tetragonal VNbLaBaO₆ [#113] was studied in r2SCAN, where its energy width of the hyperbolic regime equals 0.41 eV, its CIELAB chroma C*ab equals 18, its CIELAB lightness equals 39, its a* (+ red, − green) equals 18, its CIELAB b* equals -1 and its minimum principal-axis plasma energy ħω_p,min equals 0.05 eV. Within r²SCAN+rVV10, monoclinic GaInSe₃ [#9] is found to have a volume per atom of 26.8 Å3/atom. vysotskite (PdS) was studied in r2SCAN, where its G-modulus equals 36 GPa and its Young's modulus equals 98 GPa. triclinic Re₂Mo₁₀ThPbSe₆S₁₀ [#2] was studied in r2SCAN, where its theoretical density equals 7.27 g/cc, its E_compound − E_competing phases equals 16 meV/atom and its cohesive energy of the solid equals 5.03 eV per atom.